First-principles data

Al substituting for Si at the coincidence interface of C54 TiSi2(001) with two sheets of graphene, substituting for Si 2.0 Å from the interface plane, one solute atom per 0.59 nm², matched at 1:4 surface cells, rotated by 0.1°, graphene strained by -2.8% and -3.4%, with a the shortest axis and c the longest
functional: r2SCAN+rVV10
remark: not checked against measurements; an idealized interface, with no sites tried inside the graphene
energy of the segregated solute minus that of the solute on a substitutional site in bulk TiSi2: -0.58 eV

Ta2N (ditantalum nitride) [P-31m], dissolved Pt, chemical potentials bounded by the elemental phases or spontaneous vacancy formation, competing compounds not considered
functional: DFT-r2SCAN
remark: not checked against measurements
Q_int (equilibrium, Ta-rich, from the most stable site): 5.04 eV
Q_int (equilibrium, N-rich, from the most stable site): 6.58 eV